Computed values

AlN:Ca,Zr (8.33 and 8.33 cat%, respectively), layered hexagonal structure with the layers fixed flat (clamped to the wurtzite phase's (0001) plane at -3% biaxial strain, one quasi-random Al40Ca4Zr4N48 cell) was studied in r2SCAN+rVV10, where its effective coordination number around N equals 3.2 and its mean bond length around N equals 1.815 Å. A palladium-for-aluminum substitution in InAl<sub>3</sub>P<sub>4</sub> in P-43m (an ordered alloy) was studied in HSE06, where its nearest-neighbour Pd–P distance, charge state +1 equals 2.35 Å, its distance of the Pd atom from the lattice site, charge +1 equals 0.07 Å, its nearest-neighbour Pd–P distance, charge state 0 equals 2.35 Å, its distance of the Pd atom from the lattice site, charge 0 equals 0.14 Å, its nearest-neighbour Pd–P distance, charge state -1 equals 2.39 Å and its distance of the Pd atom from the lattice site, charge -1 equals 0.03 Å.